First-principles data

Calculations on Ge on Al's site next to O on N's site in wurtzite AlN (P63mc) (charge -1, spin 1/2, about C1 symmetry, nucleus: Al with 4 N at 1.87 to 1.90 Å, 5.04 Å from the atom with the most spin) with DD-PBE0 on HSE06 geometries (remark: this charge is never the stable one; the isotropic part lacks core polarization) yield an isotropic ²⁷Al hyperfine coupling a of 16.8 MHz and an axial ²⁷Al hyperfine coupling b (A∥ = a + 2b) of 1.08 MHz.